DFT results

crystal; symmetry; case; theory; remark; result
La2AsSb; P4/mmm; (110) surface, 9.4 Å film; HSE06; -; density of states within about 0.2 eV of the Fermi energy 0.046 states/eV per atom
rhombohedral magnesium silver germanide Mg₄Ag₃Ge; R-3m; (11-20) slab, 11.6-Å-thick slab; HSE12s; -; density of states within about 0.2 eV of the Fermi energy 0.310 states/eV per atom
tetragonal nickel zinc germanide Ni₄Zn₃Ge; I4/mmm; (100) slab, 5.7-Å-thick slab; PBEsol; -; density of states within about 0.2 eV of the Fermi energy 0.568 states/eV per atom
orthorhombic Ba-Zn-Al compound Ba₂ZnAl₂; Immm; (010) slab, 6.8-Å-thick slab; r2SCAN; doubtful; density of states within about 0.2 eV of the Fermi energy 0.841 states/eV per atom
trigonal ZrHfAsP; P-3m1; (11-20) slab, 9.2-Å-thick slab; rev-vdW-DF2; -; density of states within about 0.2 eV of the Fermi energy 0.468 states/eV per atom
tetragonal calcium zinc silicide CaZn₂Si₂; I4/mmm; (100) slab, 6.3-Å-thick slab; LDA; -; density of states within about 0.2 eV of the Fermi energy 0.468 states/eV per atom
tetragonal W-Ru-Ir compound W₅RuIr₄; P4/mmm; (101) slab, 10.9-Å-thick slab; SG4; -; density of states within about 0.2 eV of the Fermi energy 0.797 states/eV per atom
rhombohedral hafnium sulfide Hf₂S₃; R-3; (11-20) slab, 12.1-Å-thick slab; HISS; -; density of states within about 0.2 eV of the Fermi energy 0.211 states/eV per atom
rhombohedral Ti-Co-Al compound Ti₂CoAl; R3m; (11-20) slab, 8.5-Å-thick slab; r2SCAN; doubtful; "density of states within about 0.2 eV of the Fermi energy 0.685 states/eV per atom; spin polarization near the Fermi level -3.44 %; maximum site-projected spin moment 1.472 μB"
Ti4Pd4Zn; I4/mmm; (001) surface, 5.7 Å film; r2SCAN; -; density of states within about 0.2 eV of the Fermi energy 1.072 states/eV per atom
hexagonal Ti₄C₂SSe; P-6m2; (11-20) slab, 8.0-Å-thick slab; PBEsol; -; density of states within about 0.2 eV of the Fermi energy 0.543 states/eV per atom
SrMgPd2; R-3m; -; N12; -; "density of states within about 0.2 eV of the Fermi energy 0.421 states/eV per atom; average band velocity magnitude at EF 6.194 10⁵ m/s"
tetragonal lanthanum iron cobalt boride LaFeCoB₂; I-4m2; (100) slab, 7.3-Å-thick slab; r²SCAN+rVV10; -; density of states within about 0.2 eV of the Fermi energy 0.558 states/eV per atom
monoclinic Pd-Au-In compound PdAu₆In₂; C2/m; (001) slab, 8.0-Å-thick slab; PBEsol; -; density of states within about 0.2 eV of the Fermi energy 0.355 states/eV per atom
tetragonal V-Cr-Ni compound V₅Cr₄Ni; P4/mmm; (101) slab, 11.3-Å-thick slab; HISS; -; density of states within about 0.2 eV of the Fermi energy 0.531 states/eV per atom
tetragonal Sr-Mg-Ag compound SrMgAg; P4/nmm; (100) slab, 9.1-Å-thick slab; PBEsol; -; density of states within about 0.2 eV of the Fermi energy 0.575 states/eV per atom
tetragonal rhodium silver silicide Rh₂AgSi; P4/mmm; (110) slab, 6.1-Å-thick slab; HSE06; -; density of states within about 0.2 eV of the Fermi energy 0.550 states/eV per atom
hexagonal Cr-Rh compound CrRh₃; P-6m2; (11-20) slab, 6.6-Å-thick slab; PBEsol; -; "density of states within about 0.2 eV of the Fermi energy 1.479 states/eV per atom; spin polarization near the Fermi level 12.46 %; maximum site-projected spin moment 1.778 μB"
Ti5Ru4Pd; P4/mmm; -; EV93; -; density of states within about 0.2 eV of the Fermi energy 0.686 states/eV per atom
MgLaPdSi2; I-4m2; -; HSE06; -; density of states within about 0.2 eV of the Fermi energy 0.207 states/eV per atom
tetragonal Sc-Rh-Cu compound ScRhCu₂; I4/mmm; (100) slab, 7.3-Å-thick slab; LDA; -; density of states within about 0.2 eV of the Fermi energy 0.355 states/eV per atom
AgCu2Zn3; P4/mmm; (110) surface, 4.0 Å film; r2SCAN; doubtful; density of states within about 0.2 eV of the Fermi energy 0.372 states/eV per atom
monoclinic vanadium niobium oxide VNbO₄; C2/m; (110) slab, 11.0-Å-thick slab; PBEsol; -; "density of states within about 0.2 eV of the Fermi energy 0.482 states/eV per atom; spin polarization near the Fermi level 97.56 %; maximum site-projected spin moment 1.432 μB"
tetragonal potassium rhodium phosphide KRh₂P₂; I4/mmm; (100) slab, 7.8-Å-thick slab; WC; -; density of states within about 0.2 eV of the Fermi energy 0.684 states/eV per atom